Crystal  Symmetry  Case  Method  Remark  Result
Co3NiSi2  P21/m  (010) surface, 7.3 Å film  r2SCAN+rVV10  -  density of states within about 0.2 eV of the Fermi level 1.153 states/eV per atom
Bi1 Rh1  -  slab cut parallel to the (10-10) plane, ~7 Å thick  GGA-PBEsol  doubtful  density of states within about 0.2 eV of the Fermi level 0.565 states/eV per atom
1T-titanium diselenide  -  two-dimensional crystal, 2-layer slab  DFT-LDA  -  density of states within about 0.2 eV of the Fermi level 0.301 states/eV per atom
orthorhombic Ge2 Ni1 Ti1  Pmn2_1  (100) slab, film 3.9 angstroms in thickness  GGA-PBEsol  -  density of states within about 0.2 eV of the Fermi level 0.637 states/eV per atom
orthorhombic C1 Pb1 Si1 Sn1  Pmm2  two-dimensional crystal, 3-layer slab  rev-vdW-DF2  -  density of states within about 0.2 eV of the Fermi level 0.283 states/eV per atom
monoclinic Si4 Ti1 V1  P2/c  (001) slab, film 8.1 angstroms in thickness  r2SCAN+rVV10  -  density of states within about 0.2 eV of the Fermi level 0.578 states/eV per atom
orthorhombic chromium tetraboride  Immm  (110) slab, film 7.2 angstroms in thickness  DFT-LDA  doubtful  density of states within about 0.2 eV of the Fermi level 0.383 states/eV per atom
orthorhombic B2 Nb1 W1  Amm2  (010) slab, film 9.6 angstroms in thickness  GGA-PBEsol  -  density of states within about 0.2 eV of the Fermi level 0.562 states/eV per atom
monoclinic Ni1 Pd1 Si2  P2_1/m  -  r²SCAN  -  density of states within about 0.2 eV of the Fermi level 0.305 states/eV per atom
orthorhombic ordered Hf0.5Zr0.5N  Pmmn  (100) slab, film 4.7 angstroms in thickness  GGA-PBEsol  -  density of states within about 0.2 eV of the Fermi level 0.611 states/eV per atom
cubic actinium dihydride  Fm-3m  (111) slab, film 16.9 angstroms in thickness  DFT-LDA  -  density of states within about 0.2 eV of the Fermi level 0.263 states/eV per atom
monoclinic Nb2 Pd1 S6  C2/m  two-dimensional crystal, 2-layer slab  r²SCAN  -  density of states within about 0.2 eV of the Fermi level 0.148 states/eV per atom
face-centered cubic titanium  -  (110) slab, film 17.2 angstroms in thickness  GGA-PBEsol  -  density of states within about 0.2 eV of the Fermi level 1.632 states/eV per atom
hexagonal aluminum diboride  P6/mmm  -  RPBE  -  density of states within about 0.2 eV of the Fermi level 0.123 states/eV per atom
nickel monosilicide  -  slab cut parallel to the (010) plane, approximately 10 Å thick, with Co on the outermost Ni sites  GGA-PBEsol  -  density of states within about 0.2 eV of the Fermi level 0.412 states/eV per atom; spin polarisation near the Fermi level -31.19 %; largest spin moment on one atom 0.296 μB
orthorhombic Au1 Co1 Si2  Pmn2_1  (100) slab, film 7.0 angstroms in thickness  GGA-PBEsol  -  density of states within about 0.2 eV of the Fermi level 0.580 states/eV per atom